DFT results

Q: What does HSE06 give for CaLa₂CoNi (Pm, No. 6) (remark: doubtful: this method may have relaxed the cell to another structure than the given one)?
A: The ΔE_mix vs. Cmmm CaLa₂Ni₂ and Cmmm CaLa₂Co₂ is 23.67 meV/atom.

Q: What does optB88-vdW give for Ga₃Al₂AsSb₄ (Imm2, No. 44)?
A: The calculated E_gap is 0.29 eV.

Q: What does r²SCAN give for Ti₆AlGaC₂ (Fm3̄m, No. 225)?
A: The N(E) within ~0.4 eV of E_F is 0.636 states/eV per atom, the G_Hill is 106.1 GPa, the Hill Young's modulus E_H is 261.5 GPa, the maximum zone-centre phonon frequency ω_max of the modelled cell is 699.5 cm-1, the ΔE_mix vs. Pm3̄m Ti₃AlC and Pm3̄m Ti₃GaC is 0.499 meV/atom and the VRH Poisson's ratio is 0.232.

Task: estimate the PET-MAD-S 1.6 (machine-learned potential) result for Ti₂VCu (P4₂/mmc, No. 131).
Answer: enthalpy of formation 0.04 eV atom⁻¹

Q: What does PBEsol give for SrCaAuAg (F4̄3m, No. 216)?
A: The bulk resistivity at room temperature is 14.7 μΩ·cm.

Task: estimate the HSE06 result for InVO₄ (I4₁/amd, No. 141).
Answer: calculated E_gap 4.24 eV

Task: estimate the LC-ωPBE result for Li₂MgHgSb₂ (P4̄m2, No. 115).
Answer: calculated minimum direct band gap 4.737 eV

Q: What does r²SCAN give for CuGePTe (R3m, No. 160)?
A: The theoretical density is 5.295 g/cm³, the mean nearest-neighbour distance is 2.345 Å, the a is 4.014 Å, the c-axis length is 19.88 Å and the avg. NN distance at the P site (4 neighbors) is 2.408 Å.

Q: What does PBEsol give for HfAuGa (F-43m)?
A: The hole effective mass m_h* harmonically averaged over directions is 0.735 mₑ, the G_Hill is 55.80 GPa, the Hill Young's modulus E_H is 147.4 GPa, the elastic constant C11 is 186.6 GPa and the elastic constant C12 is 111.9 GPa.

Q: What does LDA give for CdHgZn₂Te₄ (I4̄, No. 82)?
A: The lowest zone-center optical phonon frequency (negative if imaginary) is 35.31 cm-1.

Q: What does HSE06 give for Fe₂Zn₂OSe₃ (C222, No. 21) (at the lattice parameters of Fe₂Zn₂OTe₃) (remark: doubtful: it relaxed to a cell whose proportions differ from the given one's by over 8%)?
A: The highest spin magnetic moment among all atomic sites is 3.666 μB.

Q: What does PET-OMat-S (machine-learned potential) give for CsRb₂TlCl₄ (P2/m, No. 10)?
A: The lowest zone-center optical phonon frequency (negative if imaginary) is 16.68 cm-1.